{"formula": "Cs2Mg2(SO4)3", "sg": "P3, trigonal", "xc": "NEVPT2", "E(³T_2) of Ni²⁺ [eV]": 0.69, "position of the ³A_2(³F) → ³T_1(³F) band of Ni²⁺ [eV]": 1.19, "energy of the ³T_1(³P) absorption band of Ni²⁺ [eV]": 2.93}
{"formula": "KMgCl3", "sg": "Pnma", "case": "ion: Ni2+, site: Mg", "xc": "NEVPT2", "E(³T_2) of Ni²⁺ [eV]": 0.74, "position of the ³A_2(³F) → ³T_1(³F) band of Ni²⁺ [eV]": 1.27, "energy of the ³T_1(³P) absorption band of Ni²⁺ [eV]": 2.93}
{"formula": "wadsleyite (Mg2SiO4)", "xc": "NEVPT2", "E(³T_2) of Ni²⁺ [eV]": 1.16, "position of the ³A_2(³F) → ³T_1(³F) band of Ni²⁺ [eV]": 1.95, "energy of the ³T_1(³P) absorption band of Ni²⁺ [eV]": 3.54}
{"formula": "ilmenite-type ZnSnO3", "sg": "R-3", "xc": "NEVPT2", "E(³T_2) of Ni²⁺ [eV]": 0.88, "position of the ³A_2(³F) → ³T_1(³F) band of Ni²⁺ [eV]": 1.50, "energy of the ³T_1(³P) absorption band of Ni²⁺ [eV]": 3.15}